First-principles data

With HSE06 hybrid DFT, we obtain for a neutral S vacancy (V_{S}) in HfZrCS (R3m, no. 160) (supercell of 28 atoms) a mean density of states in a window of roughly ±0.4 eV centred on EF of 0.175 states/eV per atom.